| compound | space group | theory | remark | result |
|---|---|---|---|---|
| Sb2F5 | C2 | PET-MAD, harmonic, on a structure that the potential relaxed and DFT didn't | - | lowest Γ-point optical phonon frequency from a machine-learned potential (negative if imaginary) 10 1/cm; maximum phonon frequency at Γ from a machine-learned interatomic potential (no NAC) 569 1/cm; lowest vibrational wavenumber among modes that double the unit cell (machine-learned force field, negative when imaginary) -25 1/cm; wavenumber of the largest imaginary mode from a machine-learned force field (written as negative, 0 if absent) -25 1/cm; highest phonon wavenumber calculated with a machine-learning force field 595 1/cm |
| Co4Rh7Zn2Ga6Ge | P4/mmm | r²SCAN | the magnetic order is undecided | magnetic moment 0.35 μ_B/atom |